First-principles data

HfF4(100) with one added HfF4 unit, reaction Hf* + 4 F* + 2 SiH4(g) → HfH2F2(g) + 2 SiH3F(g) at the added Hf atom (originally bonded to 6 F), 1.52 nm² slab cell by ωB97M-V//r²SCAN+rVV10 (remark: r2SCAN+rVV10 missed its lab check on which materials etch) → overall reaction energy per removed atom 4.15 eV
α-AlF3(01-12) at its sixfold site, reaction Al* + 3 F* + 3 Hacnac(g) → Al vacancy + Al(acnac)3(g) + 3 HF(g) (acnac = 4-iminopent-2-en-2-olate) at a top Al atom (originally bonded to 6 F), 1.92 nm² cell by RPBE//r²SCAN+rVV10 (remark: r2SCAN+rVV10 missed its lab check on which materials etch) → overall reaction energy per removed atom 3.88 eV